First-principles data

FeMn₃Ni₃ (R3m), on the lattice of FePt3Ni3 by DFT (r2SCAN) → net spin moment 2.24 Bohr magnetons per atom
Cu₄As₆N₁₂O (I4̄3m), at 6 GPa by DFT (r2SCAN) → net spin moment 0.17 Bohr magnetons per atom
MgMnAu₂ (Fm3̄m) by TM → net spin moment 1.03 Bohr magnetons per atom
TaOsAgO₆ (P312), -1% biaxial strain in the (0001) plane by OFR2 → net spin moment 0.22 Bohr magnetons per atom
Co₅Ni₃Ru₂ (Amm2) by DFT (PBEsol) → net spin moment 0.89 Bohr magnetons per atom
Fe₂PtNi₄ (Imm2) by hybrid DFT (HSE06) → net spin moment 1.43 Bohr magnetons per atom
cobalt dioxide (R3̄m) by DFT-LDA → net spin moment 0.25 Bohr magnetons per atom
ScCo2Sn (Fm-3m) by HSE12s → net spin moment 0.77 Bohr magnetons per atom; vs expt.: saturation moment per atom 0.255 μB (at 4.2 or 5 K)